First-principles data

tetragonal ZrAl3 (100) surface, film thickness 8.0 Å | DFT (PBEsol) | density of states within about 0.2 eV of the Fermi level 0.521 states/eV per atom
Fe2CoNiB2 in Fmm2 | DFT (PBE) | magnetic moment 0.82 μB/atom
Li2CdSiGe2 in R3m, Pb substitutional on Li (site 2 of 2), 1/8 substitution | PET-MAD-S 1.6 (machine-learned potential) | substitution energy 2.21 eV
TiNbRu4Al2 in R-3m, neutral Ru-on-Nb antisite, periodic cell with 32 atoms | DFT (PBE) | mean outward shift of the defect site's first shell of neighbours -0.027 Å | largest shift of a host atom 0.028 Å
Bi2InSb3Te9 in Cm | PET-OMAD-S+D3(BJ) (machine-learned potential) | formation energy -0.18 eV/atom
CoRh2CuAl8 in Cmmm | SCAN (remark: doubtful: it includes the strain energy of another functional's geometry) | formation energy -0.55 eV/atom
Mo4Cr4CN7 in P3m1, In substituting for Cr (site 4 of 4), 25% In | r2SCAN meta-GGA (remark: doubtful) | density of states within about 0.4 eV of the Fermi level 0.487 states/eV per atom
Mg2CdZn3Se6 in P31m | DFT-LDA | density 4.861 g/cm³ | mean distance to the nearest neighbour 2.449 Å | lattice constant a 6.999 Å | lattice constant c 6.691 Å | mean distance from Mg to its 4 nearest neighbours 2.511 Å | mean distance from Cd to its 4 nearest neighbours 2.577 Å